DFT results

rev-vdW-DF2//r2SCAN+rVV10 gives the reaction Ni* + 2 Cl* + 2 N2H4(g) → Ni vacancy + NiCl2(N2H4)2(g) at a top Ni atom (originally bonded to 5 Cl) on (10-14) NiCl2 surface (in-plane supercell area: 1.44 nm2) (remark: not checked against measurements; another spin state is close in energy) a ΔE_rxn per atom removed (overall reaction) of -0.24 eV.
DFT (r2SCAN) gives ruthenium interstitial in amorphous Al2SiO5 (q = 0, average of the lowest-energy sites of the cells) (remark: not checked against measurements; a learned potential made the glass) a solution energy referenced to bulk Ru of 3.66 eV and a solution energy relative to a free ruthenium atom of -2.61 eV.
DFT (PBEsol) predicts that the asymmetric 48.9° grain boundary (1 -4 0)/(-10 -2 7) (Σ51) in fluorite AuAl2 (remark: not checked against measurements) has a grain-boundary energy γ_GB of 1 J/m².
DFT (r2SCAN) predicts that cubic Ge (germanium) (Fd-3m) (stretched along [211], otherwise unconstrained) has a transverse strain ε_⊥ orthogonal to [01-1] and the load under an applied tensile strain of 15% of -2.2 %, a transverse strain ε_⊥ orthogonal to [01-1] and the load under an applied tensile strain of 17.5% of -2.6 %, a transverse strain ε_⊥ orthogonal to [01-1] and the load under an applied tensile strain of 20% of -2.9 % and a transverse strain ε_⊥ orthogonal to [01-1] and the load under an applied tensile strain of 22.5% of -3.3 %.